Calculations on ScMo2O6 (space group P21/c) with r2SCAN+rVV10 yield a theoretical density of 5.45 g/cm^3, an energy relative to the most stable decomposition products of 22 meV/atom, a cohesive energy Ec of 6.32 eV/atom and a total DOS at the Fermi energy of 0.30 per eV per atom.

Calculations on Sm3GaO6 (space group Cmc21) with HSE06 hybrid DFT (remark: 4f levels left out) yield a calculated band gap of 5.34 eV.

With r2SCAN meta-GGA, we obtain for a neutral S vacancy in CaAg2S2 (space group P-3m1) a M_tot(with vacancy) − M_tot(pristine) of 0.00 Bohr magnetons.

With r2SCAN meta-GGA, we obtain for Pt11GaGe24 (space group P2/m) a theoretical density of 10.19 g/cm^3, an energy relative to the most stable decomposition products of 47 meV/atom, a cohesive energy Ec of 4.68 eV/atom and a total DOS at the Fermi energy of 0.32 per eV per atom.

With r2SCAN meta-GGA, we obtain for the (100) surface of UFeZn2 (space group P21/m) a workfunction of 4.10 eV.

Calculations on Ca2CuAl (space group Fm-3m) with r2SCAN+rVV10 yield a theoretical density of 2.96 g/cm^3, an energy relative to the most stable decomposition products of 176 meV/atom, a cohesive energy Ec of 3.12 eV/atom and a total DOS at the Fermi energy of 0.63 per eV per atom.

With r2SCAN+rVV10, with faces that a learned potential relaxed and DFT didn't, we obtain for Y3AsTe2 (space group C2/m) (face: (0 0 1)) a formation energy of a 5 nm nanoparticle from MLIP-relaxed slabs (no DFT relaxation) of -1.527 eV/atom.

Calculations on the (11-1) surface of Sr2MgTeO6 (space group C2/m) with r2SCAN meta-GGA yield a surface formation energy of 1.41 J/m².

With r2SCAN meta-GGA, we obtain for CuSi2P3 (space group Cc) a total magnetic moment per atom of 0.00 μB per atom.

With B3LYP, we obtain for La16Bi15ScO48 (space group R3) a V/N of 18.3 Å^3/atom.

Calculations on an AgCuAl2Te2Se2(110) slab (space group C2) with r2SCAN+rVV10 yield a surface formation energy of 0.43 J/m².

With r2SCAN meta-GGA, we obtain for a HfPtZn2(010) slab (space group Cmcm) a r2SCAN-calculated energy of nondissociative adsorption of CH4 of -0.06 eV.

With r2SCAN meta-GGA, we obtain for AgMg2InTe4 (space group I-42m) a calculated direct gap Eg^dir of 1.64 eV.

With derived from HSE06, and from the study of self-trapping (r2SCAN, with the carrier's self-interaction removed), with any spin-orbit correction, we obtain for HfGe2O6 (space group C2/c) a calculated band gap (including any spin-orbit correction) minus the self-trapped electron level depth of 3.50 eV.

With r2SCAN meta-GGA, we obtain for U2NiC2 (space group I4/mmm) a total magnetic moment per atom of 0.00 μB per atom.

With r2SCAN meta-GGA, we obtain for a Ni3Sn-type ZrNi3(20-21) slab (non-spin-polarized) a surface formation energy of 2.38 J/m².

With r2SCAN+rVV10, we obtain for Cu16Mg7Sn8ReTe32 (space group I-42m) a formation energy from the elements of -0.28 eV/atom.

With the study of doping limits (r2SCAN, against HSE06's band edges), we obtain for CsDyZnSe3 (space group Cmcm) an n-type doping limit below the conduction band minimum of 0.58 eV, a p-type doping limit above the VBM of -0.23 eV and a larger of the n-type and p-type doping limits of 0.58 eV.

With r2SCAN meta-GGA, we obtain for a NbMo4Si3(112) slab (space group I4/mcm) a surface formation energy of 2.34 J/m².

With HSE06 hybrid DFT, we obtain for Sr3Ga2O6 (space group R3) a calculated band gap of 4.55 eV.

With r2SCAN+rVV10, we obtain for the (110) surface of AgHg2InTe4 (space group I-42m) a depth of the valence band maximum below the vacuum level in semilocal DFT of 5.04 eV and an electron affinity χ from a semilocal functional of 4.89 eV.

With r2SCAN+rVV10, we obtain for a HgCd2Te2Se(001) slab (space group I-4m2) an IP of 5.33 eV.

With r2SCAN meta-GGA, we obtain for Pr2NbO4(AsO4) (space group I-4m2) (remark: 4f moments left out) a total magnetic moment per atom of 0.00 μB per atom.

Calculations on an ordered Ba1.5Sr0.5CaWO6(011) slab (space group P1) with r2SCAN meta-GGA yield a surface formation energy of 1.19 J/m².